| Compound | Case | Theory | Remark | Result |
|---|---|---|---|---|
| reaction Zn(C2H5)(acac)* → Zn(acac)* + C2H5* on Ir(111) | acac: acetylacetonate | r2SCAN+rVV10//rev-vdW-DF2 | the same calculation in rev-vdW-DF2 missed its lab check | forward barrier E$_{a}$,fwd, referenced to the adsorbed reactant 0.18 eV; saddle-point energy with respect to the gaseous reactant -3.11 eV |
| H-covered Si(001)-2×1 with rebonded SB steps | reaction GeH4(g) + H* → GeH3* + H2(g) (exchange with a surface group; the molecule's Ge atom gives one of its own H atoms to the leaving group, and takes the surface's) at a surface Si atom that is rebonded to a step, 4.73 nm² cell | ωB97M-V//r2SCAN+rVV10 with a CCSD(T) cluster correction | not checked against measurements | precursor-state adsorption energy before reaction (negative = bound) -0.27 eV; reaction energy from separated reactants to separated products -0.28 eV; energy change from separated reactants to products still adsorbed on the surface -0.29 eV; energy cost of desorbing the gaseous product from the surface 0.00 eV |